crystal & symmetry & theory & mean vibrational wavenumber of the Ca sublattice [1/cm] & mean vibrational wavenumber of the Ce sublattice [1/cm] & mean vibrational wavenumber of the Zr sublattice [1/cm] & mean vibrational wavenumber of the N sublattice [1/cm] \\
\hline
Ca3 Ce2 N6 Zr1 & C2/m & r²SCAN & 218 & 159 & 184 & 374 \\